DFT results

We ran r²SCAN on ZnAuCu2 [P4/mmm, tetragonal] and found that its Zn quadrupolar coupling magnitude is 3.53 MHz and its highest NQR transition frequency for Zn is 1.06 MHz.

When MgNiF4 [Cmmm] is calculated with r2SCAN+U, the Ni quadrupolar coupling magnitude is 4.24 MHz and the highest NQR transition frequency for Ni is 2.14 MHz.

When strontium tetrahydroborate (Sr(BH4)2) [Pbcn, orthorhombic] is calculated with r²SCAN, the B quadrupolar coupling magnitude is 0.206 MHz and the highest NQR transition frequency for B is 0.112 MHz.

When ZnCuLa [Pnma, orthorhombic] is calculated with r²SCAN, the Cu quadrupolar coupling magnitude is 27.3 MHz, the highest NQR transition frequency for Cu is 13.7 MHz, the EFG V_zz (Zn) is 2.67 ×10²¹ V/m², the Zn quadrupolar asymmetry parameter η_Q is 0.26, the Zn quadrupolar coupling magnitude is 7.88 MHz and the highest NQR transition frequency for Zn is 2.34 MHz.

When CuCeSrSeS2 [Cmcm, orthorhombic] is calculated with r²SCAN, the S quadrupolar coupling magnitude is 8.07 MHz and the highest NQR transition frequency for S is 4.03 MHz.

We ran r²SCAN on Ru6Gd4O19 [I23, cubic] and found that its Ru quadrupolar coupling magnitude is 132 MHz and its highest NQR transition frequency for Ru is 38.8 MHz.

We ran r²SCAN on ZnAl [R-3m] and found that its Al quadrupolar coupling magnitude is 0.951 MHz and its highest NQR transition frequency for Al is 0.285 MHz.

We ran r²SCAN on Sr2Pd4CuGe3 [P-4m2] and found that its Cu quadrupolar coupling magnitude is 10.6 MHz and its highest NQR transition frequency for Cu is 5.31 MHz.

We ran r2SCAN+rVV10 on KRbAs2P [Fmmm, orthorhombic] and found that its K quadrupolar coupling magnitude is 1.65 MHz, its highest NQR transition frequency for K is 0.824 MHz, its EFG V_zz (As) is -19.6 ×10²¹ V/m², its As quadrupolar asymmetry parameter η_Q is 0.65, its As quadrupolar coupling magnitude is 147 MHz and its highest NQR transition frequency for As is 78.5 MHz.

We ran r2SCAN+rVV10 on InBaCsCl6 [P-31c, trigonal] and found that its Ba quadrupolar coupling magnitude is 44.5 MHz, its highest NQR transition frequency for Ba is 22.3 MHz, its EFG V_zz (In) is -0.30 ×10²¹ V/m², its In quadrupolar asymmetry parameter η_Q is 0.00, its In quadrupolar coupling magnitude is 5.62 MHz and its highest NQR transition frequency for In is 0.937 MHz.

We ran r2SCAN+U on AlNiMg30O32 [P4/mmm, tetragonal] and found that its Al quadrupolar coupling magnitude is 1.95 MHz and its highest NQR transition frequency for Al is 0.585 MHz.

When PuCa2NaF8 [I4/mmm, tetragonal] is calculated with r2SCAN+U, the Ca quadrupolar coupling magnitude is 0.302 MHz, the highest NQR transition frequency for Ca is 0.064 MHz, the EFG V_zz (F) is 1.57 ×10²¹ V/m² and the F quadrupolar asymmetry parameter η_Q is 0.92.

We ran r²SCAN on BeCa2N2 [I4/mmm, tetragonal] and found that its Be quadrupolar coupling magnitude is 2.12 MHz, its highest NQR transition frequency for Be is 1.06 MHz, its EFG V_zz (N) is -0.40 ×10²¹ V/m², its N quadrupolar asymmetry parameter η_Q is 0.00, its N quadrupolar coupling magnitude is 0.200 MHz and its highest NQR transition frequency for N is 0.150 MHz.

When In3SI7 [P3m1, trigonal] is calculated with r2SCAN+rVV10, the S quadrupolar coupling magnitude is 11.4 MHz and the highest NQR transition frequency for S is 5.72 MHz.

We ran r2SCAN+rVV10 on C10H8F3LiN4O [P-1, triclinic] and found that its O quadrupolar coupling magnitude is 11.6 MHz and its highest NQR transition frequency for O is 3.16 MHz.

We ran r²SCAN on Sn3Pd4Sr2Sb [P-4m2, tetragonal] and found that its Sb quadrupolar coupling magnitude is 238 MHz and its highest NQR transition frequency for Sb is 71.5 MHz.